First-principles data

[PBEsol+D3] SrGeF (R-3m, no. 166), [1-100], [11-20] shear strain component = +6.75%: electron effective mass m* = 0.07 mₑ